Calculated properties

tetragonal ordered Mg<sub>0.25</sub>Hg<sub>0.25</sub>Zn<sub>0.5</sub>Te in I-4 | r²SCAN | lattice constant a 6.338 Å | lattice constant c 12.52 Å | density 5.719 g/cm³ | mean distance to the nearest neighbour 2.694 Å
tetragonal Cu<sub>4</sub>TiTe<sub>4</sub> in I-42m, under 8 GPa pressure | r²SCAN | lattice constant a 5.728 Å | lattice constant c 11.73 Å | density 7.011 g/cm³ | mean distance to the nearest neighbour 2.503 Å | shortest distance from Cu to its first shell of neighbours 2.482 Å | longest distance from Cu to its first shell of neighbours 2.754 Å
ZnNbF6 in P312, +1.6% biaxial strain in the (0001) plane | r²SCAN | lattice constant a 5.037 Å | lattice constant c 4.737 Å | density 4.343 g/cm³ | mean distance to the nearest neighbour 1.992 Å | shortest distance from Nb to its first shell of neighbours 1.987 Å | longest distance from Nb to its first shell of neighbours 1.987 Å
Cs2PbF6 in P-3m1, at 1.5 GPa | r²SCAN | lattice constant a 6.338 Å | lattice constant c 4.880 Å | density 5.741 g/cm³ | mean distance to the nearest neighbour 2.285 Å | shortest distance from F to its first shell of neighbours 2.076 Å | longest distance from F to its first shell of neighbours 2.076 Å
tetragonal ordered GaP<sub>0.75</sub>Sb<sub>0.25</sub> in I-42m | r²SCAN | lattice constant a 5.620 Å | lattice constant c 11.21 Å | density 4.630 g/cm³ | mean distance to the nearest neighbour 2.398 Å
rhombohedral ordered Cd<sub>0.6</sub>Zn<sub>0.4</sub>Se<sub>0.4</sub>Te<sub>0.6</sub> in R3m, (0001) plane strained biaxially by +0.75% | HSE06 | lattice constant a 4.435 Å | lattice constant c 53.70 Å | density 5.494 g/cm³ | mean distance to the nearest neighbour 2.645 Å | shortest distance from Se to its first shell of neighbours 2.470 Å | longest distance from Se to its first shell of neighbours 2.694 Å
CoTeI in Pmmn, +0.8% uniaxial strain along [100] | r2SCAN+rVV10 | lattice constant a 3.802 Å | lattice constant b 5.049 Å | lattice constant c 8.236 Å | density 6.585 g/cm³ | mean distance to the nearest neighbour 2.555 Å | shortest distance from I to its first shell of neighbours 2.596 Å
orthorhombic LaLu<sub>3</sub>O<sub>6</sub> in Pmn2<sub>1</sub>, (100) plane strained biaxially by +2% | r²SCAN | lattice constant a 3.263 Å | lattice constant b 6.085 Å | lattice constant c 13.42 Å | density 9.470 g/cm³ | mean distance to the nearest neighbour 2.271 Å | shortest distance from O to its first shell of neighbours 2.166 Å
cubic BaIn<sub>2</sub>O<sub>4</sub> in Fd-3m, under 3 GPa pressure | r²SCAN | lattice constant a 9.579 Å | density 6.513 g/cm³ | mean distance to the nearest neighbour 2.240 Å | shortest distance from O to its first shell of neighbours 2.208 Å | longest distance from O to its first shell of neighbours 2.431 Å | change in volume -2.315 %
orthorhombic Sc<sub>2</sub>AlN<sub>3</sub> in Immm | PBEsol | lattice constant a 3.061 Å | lattice constant b 4.419 Å | lattice constant c 9.157 Å | density 4.261 g/cm³ | mean distance to the nearest neighbour 2.126 Å | shortest distance from N to its first shell of neighbours 2.092 Å
orthorhombic HfZrCoNi in Amm2, (001) plane strained biaxially by +1% | r²SCAN | lattice constant a 4.099 Å | lattice constant b 3.248 Å | lattice constant c 9.670 Å | density 9.992 g/cm³ | mean distance to the nearest neighbour 2.640 Å | shortest distance from Zr to its first shell of neighbours 2.667 Å
orthorhombic ZrNiGeSi in Pmn2<sub>1</sub> | r²SCAN | lattice constant a 3.869 Å | lattice constant b 5.867 Å | lattice constant c 5.294 Å | density 6.927 g/cm³ | mean distance to the nearest neighbour 2.469 Å
La2Zr2O5Se2 in I4/mmm, at 6 GPa | HSE06 | lattice constant a 4.013 Å | lattice constant c 24.28 Å | density 5.930 g/cm³ | mean distance to the nearest neighbour 2.289 Å | mean distance from the Se site to its 14 nearest neighbours 3.241 Å
monoclinic K<sub>2</sub>AcSbTe<sub>4</sub> in P2/m | r²SCAN | lattice constant a 8.129 Å | lattice constant b 4.681 Å | lattice constant c 8.644 Å | density 4.983 g/cm³ | mean distance to the nearest neighbour 3.276 Å | β of the conventional cell 108.2 °
Ag2SnGeTe4 in Fmm2 | r²SCAN | lattice constant a 8.610 Å | lattice constant b 10.25 Å | lattice constant c 11.82 Å | density 5.840 g/cm³ | mean distance to the nearest neighbour 2.712 Å
orthorhombic Cr<sub>2</sub>InB<sub>2</sub> in Cmmm | r²SCAN | lattice constant a 2.924 Å | lattice constant b 12.45 Å | lattice constant c 2.939 Å | density 7.463 g/cm³ | mean distance to the nearest neighbour 2.088 Å | mean distance from In to its 2 nearest neighbours 2.634 Å
Cd3PI3 in Pm | r²SCAN | lattice constant a 7.382 Å | lattice constant b 4.472 Å | lattice constant c 7.777 Å | density 4.844 g/cm³ | mean distance to the nearest neighbour 2.666 Å | β of the conventional cell 90.13 °
monoclinic Si<sub>6</sub>CSn<sub>2</sub>Ge<sub>3</sub> in C2, (001) plane strained biaxially by -0.8% | r²SCAN | lattice constant a 12.05 Å | lattice constant b 5.453 Å | lattice constant c 7.813 Å | density 4.309 g/cm³ | mean distance to the nearest neighbour 2.219 Å | shortest distance from Ge to its first shell of neighbours 2.342 Å
Sc3Bi2S in C2/m | r²SCAN | lattice constant a 7.066 Å | lattice constant b 12.32 Å | lattice constant c 3.996 Å | density 6.766 g/cm³ | mean distance to the nearest neighbour 2.796 Å | mean distance from S to its 6 nearest neighbours 2.748 Å
trigonal NbMoSeTe<sub>3</sub> in P3m1 | r2SCAN+rVV10 | lattice constant a 3.563 Å | lattice constant c 13.86 Å | density 7.093 g/cm³ | mean distance to the nearest neighbour 2.697 Å | shortest distance from Nb to its first shell of neighbours 2.600 Å | longest distance from Nb to its first shell of neighbours 2.809 Å
Cd4SnSe5 in I4/mmm | r²SCAN | lattice constant a 4.066 Å | lattice constant c 28.74 Å | density 6.734 g/cm³ | mean distance to the nearest neighbour 2.831 Å | shortest distance from Sn to its first shell of neighbours 2.875 Å | longest distance from Sn to its first shell of neighbours 2.937 Å
orthorhombic Cs<sub>4</sub>Au<sub>3</sub>Ag in Pmm2 | r²SCAN | lattice constant a 5.009 Å | lattice constant b 5.120 Å | lattice constant c 12.80 Å | density 6.222 g/cm³ | mean distance to the nearest neighbour 3.249 Å | mean distance from Au to its 2 nearest neighbours 2.906 Å
β-PbO2 in P42/mnm, +1.5% biaxial strain in the (110) plane | r²SCAN | lattice constant a 5.008 Å | lattice constant c 3.456 Å | density 9.168 g/cm³ | mean distance to the nearest neighbour 2.178 Å | shortest distance from O to its first shell of neighbours 2.160 Å | longest distance from O to its first shell of neighbours 2.210 Å; vs experimental value: unstrained PbO2 (plattnerite, rutile type, P42/mnm): density 9.56 g/cm³; unstrained PbO2 (rutile, P42/mnm): a = 4.946, c = 3.379 Å
orthorhombic ordered Ga<sub>0.6</sub>Al<sub>0.4</sub>As<sub>0.2</sub>Sb<sub>0.8</sub> in Imm2, +1.5% [010] uniaxial strain | HSE06 | lattice constant a 4.283 Å | lattice constant b 4.353 Å | lattice constant c 30.07 Å | density 4.889 g/cm³ | mean distance to the nearest neighbour 2.614 Å | shortest distance from As to its first shell of neighbours 2.523 Å